DFT results

formula	space group	case	theory	remark	result
orthorhombic PdNiV4	Cmmm	biaxial ε_∥ = +1.5%, (001) plane	hybrid DFT (HSE06)	-	computed energy gap 0.00 eV
Pd3Ag	Pm-3m	-2.25% biaxial strain in the (001) plane, other dimensions held	DFT-LDA	doubtful	mean magnitude of the group velocity on the Fermi surface 3.178 10⁵ m/s